Computed values

- NaPbCl3 (Cmcm): r2SCAN+rVV10 energy separation between the two highest valence bands 0.51 eV
- NASICON-type LTP: r²SCAN energy separation between the two highest valence bands 0.02 eV